Computed values

formula & space group & theory & result \\
\hline
Hf4SeS & P-6m2 & DFT-r2SCAN & formation energy per atom -1.0 eV per atom \\
BaCa10Mg2 & Fmmm & DFT-r2SCAN & formation energy per atom 0.0 eV per atom \\
Bi2Au2Mg5 & Cmce & DFT-r2SCAN & ρλ product along the least favorable axis 27.8 ×10⁻¹⁶ Ω m² \\
LaAg2Zn3 & P6/mmm & DFT-r2SCAN & ρλ product along the least favorable axis 13.1 ×10⁻¹⁶ Ω m² \\